Hf$_{4}$Zn$_{5}$GaAl$_{6}$ in Cm, two widely spaced dopants
functional: optB88-vdW
remark: doubtful: it includes the strain energy of another functional's geometry
pair binding energy (negative = bound): 0.028 eV

Co$_{3}$CuAu$_{5}$In$_{6}$ in Cm, two widely spaced dopants
functional: HSE
remark: doubtful: it includes the strain energy of another functional's geometry
pair binding energy (negative = bound): -0.781 eV

Ga$_{13}$Si$_{2}$Al$_{5}$B$_{5}$As$_{25}$ in P1, two widely spaced dopants
functional: GGA-PBEsol
remark: doubtful: the reference from which the result counts may be unsound
pair binding energy (negative = bound): 0.264 eV

Y5ErO9 in P31m, middle pair
functional: MS-PBEl
remark: doubtful: it includes the strain energy of another functional's geometry
pair binding energy (negative = bound): -0.095 eV

Ba9LaAu4Bi2 in C2/m, middle pair
functional: HSE
remark: doubtful: it includes the strain energy of another functional's geometry
pair binding energy (negative = bound): 0.001 eV

Na$_{6}$Np$_{2}$O$_{7}$N in P1, two widely spaced dopants
functional: GGA-PBEsol
remark: doubtful: the reference from which the result counts may be unsound
pair binding energy (negative = bound): 0.050 eV

In$_{6}$Ga$_{2}$P$_{2}$As$_{5}$Te in Cm, near configuration
functional: r²SCAN
remark: doubtful
pair binding energy (negative = bound): 0.330 eV

Nb$_{9}$Pd$_{25}$Ge$_{2}$ in C2, two widely spaced dopants
functional: PET-OMAD-S (machine-learned potential)
pair binding energy (negative = bound): 0.488 eV

Ga$_{8}$TaTe$_{7}$ in P-3m1, two widely spaced dopants
functional: LDA
remark: doubtful: it includes the strain energy of another functional's geometry
pair binding energy (negative = bound): -2.881 eV

Al21Si2P10As9 in P1, middle pair
functional: PET-MAD-S 1.6 (machine-learned potential)
pair binding energy (negative = bound): 0.091 eV

Si$_{10}$C$_{9}$Br in P3m1, middle impurity pair
functional: B1WC
remark: doubtful: it includes the strain energy of another functional's geometry
pair binding energy (negative = bound): -0.736 eV

Al$_{2}$In$_{13}$Ga$_{9}$Se$_{24}$ in P31m, middle impurity pair
functional: SG4
remark: doubtful: it includes the strain energy of another functional's geometry
pair binding energy (negative = bound): 0.144 eV

Ga19Pb2N9P12 in P1, far pair
functional: r2SCAN-L
remark: doubtful: it includes the strain energy of another functional's geometry
pair binding energy (negative = bound): -0.253 eV

In$_{7}$Al$_{28}$As$_{12}$S$_{2}$Sb$_{21}$ in P1, middle impurity pair
functional: BEEF-vdW
remark: doubtful: it includes the strain energy of another functional's geometry
pair binding energy (negative = bound): 0.268 eV

Mg$_{9}$Zr$_{3}$Zn$_{2}$Cu$_{22}$ in Cm, near configuration
functional: HSE
remark: doubtful: it includes the strain energy of another functional's geometry
pair binding energy (negative = bound): 0.030 eV

Y$_{7}$TaIr$_{6}$Au$_{2}$ in I4mm, near configuration
functional: HISS
remark: doubtful: it includes the strain energy of another functional's geometry
pair binding energy (negative = bound): -0.740 eV

BGe$_{5}$N$_{8}$ in Cc, middle impurity pair
functional: r²SCAN
remark: doubtful: the cell, or its vacuum, may be too small for this result
pair binding energy (negative = bound): -0.781 eV

HfIn$_{7}$Bi$_{8}$ in Imm2, middle impurity pair
functional: r²SCAN
remark: doubtful: it includes the strain energy of another functional's geometry
pair binding energy (negative = bound): -0.234 eV

Sc$_{8}$Se$_{7}$N in I4/mmm, two widely spaced dopants
functional: HSEsol
remark: doubtful: it includes the strain energy of another functional's geometry
pair binding energy (negative = bound): 0.643 eV

Co7ReFe8 in Cmmm, middle pair
functional: r2SCAN+rVV10
remark: doubtful: it includes the strain energy of another functional's geometry
pair binding energy (negative = bound): 0.025 eV

Y3MnAlPS6 in P1, far pair
functional: GGA-PBEsol
remark: not the ground state
pair binding energy (negative = bound): -0.022 eV

Sc$_{9}$Hf$_{6}$As$_{2}$N$_{10}$ in Cm, two widely spaced dopants
functional: r²SCAN
remark: doubtful
pair binding energy (negative = bound): -0.582 eV

Zr$_{15}$C$_{10}$N$_{2}$O$_{3}$ in Cm, near configuration
functional: r²SCAN
remark: doubtful
pair binding energy (negative = bound): 0.083 eV

Mg$_{4}$Ag$_{4}$Zn$_{7}$Ga in C2/m, near configuration
functional: HISS
remark: doubtful: it includes the strain energy of another functional's geometry
pair binding energy (negative = bound): 0.044 eV

Hf$_{7}$TiZn$_{2}$Ge$_{2}$C$_{4}$ in Aem2, two widely spaced dopants
functional: HSE
remark: doubtful: it includes the strain energy of another functional's geometry
pair binding energy (negative = bound): -0.008 eV

Sn$_{2}$Ge$_{2}$BSi$_{7}$ in P1, middle impurity pair
functional: PET-OMat-S (machine-learned potential)
pair binding energy (negative = bound): 0.036 eV

In$_{3}$Ga$_{6}$As$_{8}$Te in Cm, middle impurity pair
functional: LDA
remark: doubtful: it includes the strain energy of another functional's geometry
pair binding energy (negative = bound): 0.199 eV

Hf$_{9}$Zr$_{3}$N$_{5}$F in Cm, middle impurity pair
functional: PET-OMat-S (machine-learned potential)
pair binding energy (negative = bound): 0.026 eV

Zr$_{7}$TaAu$_{2}$C$_{4}$As$_{2}$ in Cm, near configuration
functional: OFR2
remark: doubtful: it includes the strain energy of another functional's geometry
pair binding energy (negative = bound): 0.004 eV

Ti$_{9}$Sc$_{2}$Al$_{25}$ in Cm, near configuration
functional: HSE
remark: doubtful: it includes the strain energy of another functional's geometry
pair binding energy (negative = bound): 0.568 eV

Ca$_{2}$Mg$_{25}$Sc$_{18}$Ru$_{9}$ in Cmmm, middle impurity pair
functional: r²SCAN
remark: doubtful
pair binding energy (negative = bound): -0.196 eV

Mg$_{2}$Cu$_{4}$Si$_{2}$S$_{2}$SbTe$_{5}$ in P1, near configuration
functional: HSE
remark: doubtful: it includes the strain energy of another functional's geometry
pair binding energy (negative = bound): -0.747 eV